DFT results

Co4GaGe3 (space group R3) by r²SCAN => μ0M 0.36 T, electron spin polarisation at εF 100 %